DFT results

crystal, space group, system, method, remark, result
low-cristobalite SiO₂(101) carrying 4.9 single (Q³) SiOH groups per 100 Å², -, "reaction O-H* + Al(OiPr)3 → O-Al(OiPr)2* + iPrOH (first ligand exchange), simulation cell of area 1.63 nm²", transition-state theory on RPBE//r2SCAN+rVV10, r2SCAN+rVV10 missed its lab check on barriers, log10 of the rate constant (s⁻¹) for reaction from the adsorbed state at 100 °C 10.9; log10 of the rate constant (s⁻¹) for reaction from the adsorbed state at 200 °C 11.3; log10 of the rate constant (s⁻¹) for reaction from the adsorbed state at 300 °C 11.5; log10 of the rate constant (s⁻¹) for reaction from the adsorbed state at 400 °C 11.6
monoclinic HfO2, P21/c, "Ba on Hf's site next to Ti on Hf's site, charge -1, spin 1/2, about C1 symmetry, nucleus: Hf with 7 O at 2.04 to 2.20 Å, 2.15 Å from the atom with the most spin", r2SCAN on HSE06 geometries, this charge is never the stable one; the isotropic part lacks core polarization, ¹⁷⁷Hf isotropic hyperfine parameter a_iso -11.2 MHz; dipolar ¹⁷⁷Hf hyperfine coupling constant T (A∥ = a_iso + 2T) -0.59 MHz